4H-SiC, vanadium incorporated on the Si sublattice neighboring F incorporated on the C sublattice, 4H polytype, charge +1, spin 3/2, on the hexagonal site of C and the quasi-cubic site of Si, about C1 symmetry, nucleus: Si with 4 C at 1.86 to 1.89 Å, 3.12 Å from the atom with the most spin by HSE06 (remark: this charge is never the stable one; a state with opposed spins is lower; the ground state is unsure; the isotropic part lacks core polarization) -> ²⁹Si isotropic hf coupling (Axx + Ayy + Azz)/3 -12.1 MHz, A_dip(²⁹Si) (A∥ = A_iso + 2A_dip) -0.61 MHz
diamond cubic Si (space group Fd-3m), Ni–S complex (Ni_i–S_Si), charge +1, spin 1/2, about C1 symmetry, nucleus: Si with 1 S at 2.32 Å and 3 Si at 2.34 to 2.37 Å, 4.21 Å from the atom with the most spin by r2SCAN on HSE06 geometries (remark: the isotropic part lacks core polarization) -> ²⁹Si isotropic hf coupling (Axx + Ayy + Azz)/3 -12.5 MHz, A_dip(²⁹Si) (A∥ = A_iso + 2A_dip) -6.19 MHz